DFT results

breakdown of CH2C(O)CHC(C)O already adsorbed on ruthenium (10-11) into CH2C(O)CHCO* and adsorbed C; optB88-vdW//rev-vdW-DF2 (remark: the same calculation in rev-vdW-DF2 missed its lab check); activation barrier from the adsorbed reactant: 1.37 eV
dissociation of adsorbed MoO2F2 into adsorbed MoO2F and F on Mo(110); optB88-vdW//rev-vdW-DF2 (remark: the same calculation in rev-vdW-DF2 missed its lab check; the saddle has no imaginary mode on a rigid slab; it probably has a faster way to split); activation barrier from the adsorbed reactant: 0.42 eV; energy of the transition state relative to the gas-phase reactant: -3.66 eV
dissociation of adsorbed RhH(PF3) into adsorbed Rh(PF3) and H on Rh(111); r2SCAN+rVV10//rev-vdW-DF2 (remark: the same calculation in rev-vdW-DF2 missed its lab check; a ligand is bound by another atom than usual; the slab's lower magnetic state isn't used); activation barrier from the adsorbed reactant: 0.37 eV
*SiH3SiH2SiH2 → *SiH3SiH2 + *SiH2 on the Si-terminated (111) facet of C54-TiSi2; RPBE//rev-vdW-DF2; activation barrier from the adsorbed reactant: 0.48 eV
surface reaction CHCHCCH_ads → CHCHCC_ads + H_ads on CoSi2(110), Co/Si termination; r2SCAN+rVV10//rev-vdW-DF2 (remark: the same calculation in rev-vdW-DF2 missed its lab check); activation barrier from the adsorbed reactant: 1.83 eV
reaction ScBr* → Sc* + Br* on Al/Sc-terminated Al3Sc(111) precovered with 13.8 Al per nm², 1.16 nm² cell; optB88-vdW//rev-vdW-DF2 (remark: the same calculation in rev-vdW-DF2 missed its lab check on clean surfaces' barriers); activation barrier from the adsorbed reactant: 1.24 eV; reverse activation barrier from the separately adsorbed products: 0.10 eV; energy of the transition state less that on the clean surface, both relative to the gas: 0.63 eV
the reaction Al(N(CH3)2)2(Me-amd)* → Al(N(CH3)2)(Me-amd)* + N(CH3)2* on Al/Ni-terminated NiAl(110), Me-amd: N,N'-dimethylacetamidinate; optB88-vdW//rev-vdW-DF2 (remark: the same calculation in rev-vdW-DF2 missed its lab check); activation barrier from the adsorbed reactant: 0.33 eV; energy of the transition state relative to the gas-phase reactant: -2.11 eV
the reaction AlH2(CH2CHCH2)* → AlH2* + CH2CHCH2* on Al/Ir-terminated IrAl(110); optB88-vdW//rev-vdW-DF2 (remark: the same calculation in rev-vdW-DF2 missed its lab check; a bond is so stretched that an adsorbate may be little more than its pieces; the barrier may be far too high, as the path may not begin at the reactant's lowest pose; an earlier saddle may be higher); activation barrier from the adsorbed reactant: 1.30 eV
reaction Ni(EtCp)* → Ni* + (EtCp)* on Ni/Si-terminated NiSi(111); RPBE//rev-vdW-DF2 (remark: the saddle has no imaginary mode on a rigid slab; DFT didn't follow the whole path); activation barrier from the adsorbed reactant: 1.17 eV
reaction SiCl* → Cl* + Si* on Si-terminated MnP-type RhSi(011) (axes b < a < c); optB88-vdW//rev-vdW-DF2 (remark: the same calculation in rev-vdW-DF2 missed its lab check); activation barrier from the adsorbed reactant: 0.40 eV
SiHCH3(ads) → CH3(ads) + SiH(ads) on Si-terminated t-MoSi2(112); rev-vdW-DF2 (remark: this method missed its lab check); activation barrier from the adsorbed reactant: 1.03 eV
the reaction CH3CH* → CH3C* + H* on Co/Si-terminated CoSi(100); rev-vdW-DF2 (remark: this method missed its lab check); activation barrier from the adsorbed reactant: 0.67 eV
Nb(CH3)2* dissociation to Nb(CH3)* + CH3* on NbSi2(10-12)-Si; rev-vdW-DF2 (remark: this method missed its lab check; a bond is so stretched that an adsorbate may be little more than its pieces); activation barrier from the adsorbed reactant: 0.12 eV
the reaction Mo(N(CH3)2)* → Mo(CH3NCH2)* + H* on Si-terminated Mo3Si(110); rev-vdW-DF2 (remark: this method missed its lab check; the barrier may be too low, as DFT didn't follow the whole path); activation barrier from the adsorbed reactant: 0.87 eV
reaction Ta(HN(CH3)2)(N(CH3)2)(NH2)* → Ta(N(CH3)2)(NH2)* + HN(CH3)2* on N-terminated ε-TaN(10-11); RPBE//rev-vdW-DF2; activation barrier from the adsorbed reactant: 0.33 eV
reaction cyclo[C(CH2CH3)CH2CH2CHCH]* → EtCpH* + H* on Al-terminated RuAl(100), EtCpH: 1-ethylcyclopentadiene; r2SCAN+rVV10//rev-vdW-DF2 (remark: the same calculation in rev-vdW-DF2 missed its lab check); activation barrier from the adsorbed reactant: 1.25 eV